the reaction SiHOH* → OH* + SiH* on Mo(321) by rev-vdW-DF2 (remark: further bonds break past the saddle) → O-Si distance in the transition state (breaking bond) 2.32 Å, magnitude of the transition state's imaginary frequency (rigid slab) 205 cm-1, net Bader charge on the adsorbate in the transition state -0.81 e, zero-point correction to the forward barrier -0.03 eV
SiCl$_2$OH(a) → SiCl$_2$(a) + OH(a) at the Si-terminated MoSi$_2$(112) surface, tetragonal polymorph by rev-vdW-DF2 → O-Si distance in the transition state (breaking bond) 2.10 Å, magnitude of the transition state's imaginary frequency (rigid slab) 103 cm-1, net Bader charge on the adsorbate in the transition state -0.66 e, zero-point correction to the forward barrier -0.02 eV